Simulation summary

## 4H-silicon carbide, pair made of a S dopant on a C site and a S dopant on a C site (S_C–S_C), 4H polytype, charge state 0, at the C site with 4 Si neighbors at 1.89 Å and the C site with 4 Si neighbors at 1.88–1.90 Å
r2SCAN results
remark: such values missed their lab check; the frozen core may make Si's shifts 10 to 20% too large
ΔE_B(Si 2p) w.r.t. perfect bulk (initial-state approx., 1 atom, 1.8 Å from defect center): -0.30 eV
initial-state Si 2p core-level binding-energy shift relative to the perfect crystal (single atom 2.6 Å from the defect center, lower value of the 2 inequivalent sites at that distance): -0.36 eV
average initial-state Si 2p core-level shift (CLS, binding-energy scale) from pristine bulk for 2 atoms in the shell 2.6 Å from the defect center, higher in value of the shell's 2 environments: 0.52 eV
mean initial-state Si 2p binding energy shift of 2 atoms at 3.2 Å from the defect centre, relative to the pristine crystal: 0.58 eV
ΔE_B(Si 2p) w.r.t. perfect bulk (initial-state approx., 1 atom, 3.6 Å from defect center): 0.62 eV